## threefold-coordinated Si atom with one dangling bond and three N neighbours, near the interface between Si3N4 and the polar faces of Al0.25Ga0.75N, 1.0 Å into the amorphous Si3N4 from interface 2, the N face, (000-1), of Al0.25Ga0.75N against Si3N4, total charge 0, reaction: Si-H + HCl → Si-Cl + H2
hybrid DFT (HSE06) results
remark: one path at one site in one model; not checked against measurements
initial-state energy relative to the isolated neutral passivated site and gas-phase HCl: 1.65 eV
E_TS − [E(neutral passivated site) + E(HCl, gas)]: 2.29 eV
E_FS relative to isolated neutral passivated site + HCl(g): 1.52 eV
reaction energy from isolated reactants to isolated products: 0.23 eV

## Si dangling bond (three O back bonds) near the SiO2/Si(001) interface (model 3), 3.6 Å into the amorphous SiO2 from interface 2, total charge 0, reaction: Si-H + HCl → Si-Cl + H2
hybrid DFT (HSE06) results
remark: one path at one site in one model; not checked against measurements
initial-state energy relative to the isolated neutral passivated site and gas-phase HCl: 0.11 eV
E_TS − [E(neutral passivated site) + E(HCl, gas)]: 1.78 eV
E_FS relative to isolated neutral passivated site + HCl(g): -0.28 eV
reaction energy from isolated reactants to isolated products: -0.67 eV